Computed values

Crystal; System; Method; Remark; E_slab+ads − E_slab − E_ads,free [eV]
SiH4 adsorbed on amorphous Si3N4 (NH2: 4.3 nm⁻², NH: 4.3 nm⁻²); coverage 0.86 per nm², intact; RPA+rSE@PBEsol//r²SCAN+rVV10; "not checked against measurements; one small patch, and a learned potential made the glass; the surface is metastable, as it has a lower form"; -0.35
SiH3(NEt2) adsorbed on a free monolayer of MoS2; coverage 0.72 per nm², intact; ωB97M-V//r²SCAN+rVV10; not checked against measurements; -0.63